Computed values

Ba2PbO4 (I4/mmm), on the lattice of Ba2HfO4 by GGA-PBEsol -> average nearest-neighbor distance 2.244 Å, mean bond length between the Pb site and its 6 nearest neighbours 2.112 Å